Computed values

MnFe2 [P-3m1, trigonal], -4.5% biaxial strain in (0001), no Poisson relaxation / MEAM (force field) / strain energy per atom: 65.32 meV/atom / mean biaxial stress (tension positive): -22.05 GPa
TaSiCSn [Pmm2, orthorhombic], external pressure of 7.5 GPa / PBE / volume: 16.1 Å3/atom
CoCuSn2 [P-6m2] / PBEsol / density of states within about 0.2 eV of the Fermi energy: 0.775 states/eV per atom
reidite (ZrSiO4) [I41/a], +1% biaxial strain in the (001) plane, other dimensions held / SevenNet-0+D3(BJ) (machine-learned potential) / strain energy per atom: 3.390 meV/atom / mean biaxial stress (tension positive): 5.359 GPa
FePtNi6 [P4/mmm, tetragonal], +1.5% [001] uniaxial strain, lateral dimensions fixed / PBE / mean nearest-neighbour (NN) spacing: 2.519 Å / minimum first-shell distance around Fe: 2.508 Å / longest Fe–X distance (X = first-shell neighbor): 2.550 Å
ZrPtSe4 [P-3m1, trigonal], uniaxial [11-20] strain of -2% / LDA / density of states within about 0.2 eV of the Fermi energy: 0.173 states/eV per atom
Cs2Tl3VO4 [Ibam, orthorhombic] / r²SCAN / net magnetization: 0.00 μB per atom
B2 AuZn [Pm-3m], -2.4% biaxial strain in the (001) plane / PBEsol / ρ: 14.27 g cm⁻³ / mean nearest-neighbour (NN) spacing: 2.710 Å / minimum first-shell distance around Zn: 2.710 Å / longest Zn–X distance (X = first-shell neighbor): 2.710 Å / εzz (z normal to the (001) plane): 4.580 %
SrC2N2Se2 [C2/c, monoclinic], -3.6% [001] uniaxial strain, lateral dimensions fixed / PBEsol (remark: doubtful) / CBM effective mass: 1.38 m_0
TaNbN2 [P-6m2, hexagonal], -2% (0001) biaxial strain / PBEsol / density of states within about 0.2 eV of the Fermi energy: 0.181 states/eV per atom / mean magnitude of the group velocity on the Fermi surface: 4.012 10⁵ m/s
scandium orthoaluminate [R-3, rhombohedral], 36% unlike-species pairs, R3 ordering / rigid-ion Morse (force field) / transverse sound velocity vt of the polycrystalline aggregate: 4.503 km s⁻¹ / elastic Debye temperature θD: 695.4 K; vs observed: ScAlO3 (Pnma): transverse speed of sound = 4.86 km/s (polycrystal, bulk density 4.15 g/cm3)
Ga3V3As8 [P-6, hexagonal] / r²SCAN+rVV10 / density of states within about 0.4 eV of the Fermi energy: 0.433 states/eV per atom / spin polarization around the Fermi energy: 46.01 % / largest atomic spin magnetic moment: 0.604 μ_B